tetragonal SnO2 (P42/mnm) with 4.17% of the Sn atoms replaced by Mo (1.1×10²¹ cm⁻³) (periodically doped with neutral impurities, r2SCAN cell parameters from before doping, excluding SOC) was studied in LAK on r2SCAN geometries (remark: not checked against measurements), where its mean energy of the lowest minority-spin Mo d level in the conduction band (above the valence band edge) equals 4.09 eV, its bottom of the lowest minority-spin Mo d level in the conduction band (above the valence band edge) equals 3.92 eV, its top of the lowest minority-spin Mo d level in the conduction band (above the valence band edge) equals 4.17 eV, its filling of the lowest minority-spin Mo d level in the conduction band equals 0.0 % and its share on Mo of the lowest minority-spin Mo d level in the conduction band equals 74 %.